Simulation summary

1. (101) tetragonal Ni4CuAl5 surface (P4/mmm, no. 123), 8.5 Å thick layer: DFT (PBEsol) electronic density of states near the Fermi level (within about 0.2 eV) 0.476 states/eV per atom